Simulation summary

We ran MEAM (force field) on a (10-11)-oriented surface of Co7Ti6 [R-3m, #166] (12.1 Å slab) and found that its surface energy γ is 2.78 J/m^2.
When a (110)-oriented surface of MoTa4W5 [P4/mmm, #123] (9.0 Å slab) is calculated with DFT-PBEsol, the surface energy γ is 3.22 J/m^2.